DFT results

TASK run on vacant O site near the boundary between non-crystalline Al2O3 and non-crystalline InGa3Zn2O8, 6.5 Å from interface 2 in a-InGa3Zn2O8, coordinated by 1 Ga, 2 In and 1 Zn (remark: one site in one model; one charge is only metastable; the glass itself may hold the carrier; a nearby site is lower; a lower state of another sort isn't counted; not converged with the cell's size; a lower structure may be missing; the same calculation in HSE06 missed its lab check) finished: E_t − E_v (+2/+1), a-InGa3Zn2O8 = 2.75 eV
TASK run on V_O with 2 added F near the a-HfO2/a-InGa3Zn2O8 interface, within non-crystalline HfO2, 2.0 Å from interface no. 1 (remark: one site in one model; a metastable level in HSE06; the glass itself may hold the carrier; includes a wider rearrangement of the stack; the same calculation in HSE06 missed its lab check) finished: E_t − E_v (+2/+1), a-InGa3Zn2O8 = 0.79 eV